First-principles data

compound	symmetry	theory	remark	E_form [eV atom⁻¹]
Ti₄SiN₃	P6₃/mmc, No. 194	DFT-LDA	doubtful: it includes the strain energy of another functional's geometry	-2.01